Calculated properties

compound; case; method; remark; In 1s binding energy shift without final-state effects, relative to the In average in the defect-free film [eV]; In 1s binding energy shift in the initial-state approximation, relative to the same atom without the defect [eV]
InGaZnO4 in the amorphous phase; "In atom (neighbours O at 2.12, 2.13, 2.16, 2.35 and 2.48 Å; H at 1.88 Å; nearest metal Ga at 3.08 Å; 1.88 Å from the defect) at interstitial H (charge -1; as H on metal; nearest metals In at 1.9 Å, Ga at 2.0 Å, Zn at 2.6 Å, Ga at 3.1 Å and Zn at 3.4 Å)"; DFT-r2SCAN; "not checked against measurements; a learned potential made the glass; usually not the lowest form at this charge; without the cell's charged background, about 0.2 eV higher per unit of positive charge; with the core hole its sign may differ"; 0.09; -0.27